Computed values

## amorphous Al2SiO5, reaction Al-O + H2 → Al-H + H-O of one molecule with one Al-O bond, at one 1.92 Å bond picked for a low transition state, with the attacked Al bonded to 5 O, and the leaving O to 3 Al at angles of 124° and 127° to the bond, with the molecule beside it, before it reacts
r2SCAN+rVV10 results
remark: a learned potential made the glass
distance from the attacked Al to the leaving O: 1.93 Å
distance from the attacked Al to the molecule's attacking H: 2.39 Å
distance from the molecule's attacking H to the transferred H: 0.76 Å
distance from the leaving O to the transferred H: 2.51 Å

## Zr2Al2O7 with an amorphous structure, reaction Al-O + H2 → Al-H + H-O of one molecule with one Al-O bond, after reaction, typical Al–O bond of 2.08 Å (attacked Al: 5 O, leaving O: 2 Al, 2 Zr at 91°, 94°, 109° to the bond)
r2SCAN+rVV10 results
remark: a learned potential made the glass; other bonds change too
distance from the attacked Al to the leaving O: 3.19 Å
distance from the attacked Al to the molecule's attacking H: 1.79 Å
distance from the molecule's attacking H to the transferred H: 3.12 Å
distance from the leaving O to the transferred H: 0.97 Å

## Al3O3N with an amorphous structure, reaction Al-O + H2 → Al-H + H-O of one molecule with one Al-O bond, at one 1.76 Å bond picked as typical, with the attacked Al bonded to 2 O and 2 N, and the leaving O to 3 Al at angles of 93° and 137° to the bond, in the product
r2SCAN+rVV10 results
remark: a learned potential made the glass; other bonds change too; the attacked bond doesn't fully break
distance from the attacked Al to the leaving O: 1.94 Å
distance from the attacked Al to the molecule's attacking H: 1.71 Å
distance from the molecule's attacking H to the transferred H: 2.30 Å
distance from the leaving O to the transferred H: 0.98 Å

## LaAlO3 with an amorphous structure, reaction Al-O + H2O → Al-OH + H-O of one molecule with one Al-O bond, at one 1.76 Å bond picked for a low transition state and for a low product, with the attacked Al bonded to 4 O, and the leaving O to 2 Al and 1 La at angles of 95° and 121° to the bond, in the product
r2SCAN+rVV10 results
remark: a learned potential made the glass; other bonds change too; the attacked bond doesn't fully break
distance from the attacked Al to the leaving O: 1.92 Å
distance from the attacked Al to the molecule's O: 1.86 Å
distance from the molecule's O to the transferred H: 2.74 Å
distance from the leaving O to the transferred H: 1.02 Å